[GGA-PBEsol] MnCo2Ge (Fm-3m), +1.5% biaxial strain in the (001) plane: mean density of states in a window of roughly ±0.2 eV centred on EF = 0.325 states/eV per atom, avg. Fermi velocity vF = 4.981 10⁵ m/s, spin polarization near the Fermi level = 95.72 %, largest local magnetic moment (spin contribution) = 3.009 μB, magnetocrystalline anisotropy per atom (positive favours an easy axis over an easy plane) = -0.009 meV per atom, magnetocrystalline anisotropy energy density (positive for an easy axis) = -0.131 MJ/m³ [experiment: unstrained MnCo2Ge (L21, Fm-3m): ordered moment 3.6 μB (for Mn)]
[PBEsol+SOC] TaMn2P2 (I4/mmm): calculated electronic band gap = 0.00 eV
[MGGAC] C3H9ClSi (P21/m), +3.6% shear strain between [001] and [010]: electron effective mass = 0.55 mₑ
[HSE] WAs (Cmcm), -1.5% biaxial strain in the (001) plane: atomic volume = 15.4 Å³/atom